Calculated properties

a calculation of effective masses (r2SCAN on HSE06's structure, without spin-orbit coupling) run on rock-salt SrO finished: energy separation between the highest and second-highest valence bands at the VBM k-point = 0.00 eV